Simulation summary

Mg2Al3CrS8 (space group R-3m, no. 166) by HSE06 -> free path beyond which half of the heat is carried at 300 K by the Boltzmann equation in HSE06 89.2 nm, share of the heat-carrying phonons' scattering that is by four-phonon collisions at 300 K by the Boltzmann equation in HSE06 3.9 %
MoGeAs (space group C2/m, no. 12) by HSE06 -> free path beyond which half of the heat is carried at 300 K by the Boltzmann equation in HSE06 55.7 nm, share of the heat-carrying phonons' scattering that is by four-phonon collisions at 300 K by the Boltzmann equation in HSE06 3.1 %, rise in the lattice thermal conductivity in HSE06 at 300 K with one isotope of each element 6.1 %